Simulation summary

At the r2SCAN + dilute-defect thermodynamics level, Ni2Si (Pnma) (0.2 at.% excess Ni) (remark: this method missed its lab check on diffusion in compounds) shows an effective Arrhenius activation energy at 300 °C for vacancy-mechanism diffusion along [010] via V_Ni, vacancy formation included of 2.14 eV, an effective Arrhenius activation energy at 300 °C for vacancy-mechanism diffusion along [010] via V_Si, vacancy formation included of 2.44 eV, a Q_eff ∥ b (300 °C, Ni antisite-vacancy pair, formation + migration) of 1.55 eV, a Q_eff ∥ b (300 °C, Si antisite-vacancy pair, formation + migration) of 5.56 eV, a sum of effective formation and migration energies for Ni interstitial diffusion along b at 300 °C of 3.33 eV and a sum of effective formation and migration energies for Si interstitial diffusion along b at 300 °C of 5.70 eV.

According to r2SCAN + dilute-defect thermodynamics, nickel monosilicide (Pnma, no. 62) (0.2 at% Ni above stoichiometry) (remark: this method missed its lab check on diffusion in compounds; a lower path may exist) has an apparent activation energy for diffusion parallel to c by the Ni vacancy mechanism at 300 °C, formation and migration energies combined of 4.76 eV, an Arrhenius activation energy of D_c for the Ni antisite-vacancy pair at 300 °C, including defect formation and migration of 2.22 eV, an Arrhenius activation energy of D_c for the Si antisite-vacancy pair at 300 °C, including defect formation and migration of 8.50 eV and a Q_eff for c-axis diffusion via divacancies at 300 °C, E_f + E_m of 3.51 eV.

According to RPBE + dilute-defect thermodynamics, NiSi2 (Fm-3m) (0.2 at.% excess Si) (remark: the same calculation in r2SCAN missed its lab check on diffusion in compounds; which defect holds an off-stoichiometry is unsure) has an effective activation energy for Ni vacancy-mediated diffusion at 300 °C (formation + migration) of 1.94 eV, an effective activation energy for Si vacancy-mediated diffusion at 300 °C (formation + migration) of 2.24 eV, an effective activation energy for diffusion via the Ni antisite-vacancy pair at 300 °C (formation + migration) of 4.41 eV, an effective E_a of diffusion by the divacancy mechanism at 300 °C, sum of formation and migration energies of 2.33 eV, a total effective activation energy Q for diffusion by Ni_i at 300 °C, sum of interstitial formation and migration terms of 4.27 eV and a total effective activation energy Q for diffusion by Si_i at 300 °C, sum of interstitial formation and migration terms of 3.50 eV.